DFT results

Compound; Space group; Functional; Result; expt.
Ir2MoO6; P312, #149; r²SCAN, under hydrostatic pressure; bulk modulus under hydrostatic pressure 271 GPa; -
iodine trioxide; P-1, #2; r²SCAN+D4; calculated band gap 2.5 eV; -
magnesium selenide; P42/mnm, #136; HSE06; calculated least direct gap 3.64 eV; MgSe (zinc blende, F-43m): band gap = 4.05 eV (300 K)
H6O10S2Sr; P-3, #147; an optimally tuned hybrid with spin-orbit coupling; calculated band gap 10.4 eV; -
Na2Pb2S3; I213; DD-r²SCANH with spin-orbit coupling; excess of the least direct gap over the band gap by DD-r2SCANH 0.10 eV; -
YBiAl3Se5; P-31m; r²SCAN+rVV10; volume 28 Å³/atom; -
Ge2Ni3Pt3Si; P-62m, #189; r²SCAN; energy of formation -0.5 eV/atom; -
Ca2GaO6Ta; R-3, #148; HSE06; calculated band gap 6.2 eV; -
Bi2GaO4Br; P4/nbm; r²SCAN+rVV10; volume 16 Å³/atom; -
Cu2MgO4Zr; P-3m1, #164; r²SCANh; net moment 0.0 μB/atom; -
C2TiV; P63/mmc, #194; r²SCAN; volume 10 Å³/atom; -
CuMg3Si2Y3; P-62m, #189; r²SCAN; bulk modulus 73 GPa; -